Calculated properties

butanal adsorbed on amorphous SiO2 with 2.1 OSiMe3 and 2.1 OH per nm², adsorbed as the whole molecule, 0.69 per square nanometre; r2SCAN+rVV10 (remark: one small patch, and a learned potential made the glass; the surface is metastable, as it has a lower form; at best metastable, as a reacted form is lower in r2SCAN+rVV10); sum of the net atomic Bader charges over the adsorbate 0.03 e; change in vacuum level on adsorption -0.41 eV
Mo(CH3C(CH2)(CH3)N)((CH3)3CN) adsorbed on Mo/N-terminated β-Mo2N(001); rev-vdW-DF2 (remark: the program warned about an electronic state); Bader net charge Q$_{ads}$ -1.19 e; adsorption-induced work function change at a coverage of one adsorbate per 1.62 nm² -0.44 eV; ω$_{max}$ of the adsorbate (harmonic) 3019 1/cm
N$_{2}$ on free-standing single-layer h-BN, adsorbed as the whole molecule, 0.74 per square nanometre; r2SCAN+rVV10; sum of the net atomic Bader charges over the adsorbate -0.01 e; change in vacuum level on adsorption 0.00 eV
CoF adsorbed on Co(0001); rev-vdW-DF2; Bader net charge Q$_{ads}$ -0.11 e; adsorption-induced work function change at a coverage of one adsorbate per 0.85 nm² 0.95 eV; ω$_{max}$ of the adsorbate (harmonic) 659 1/cm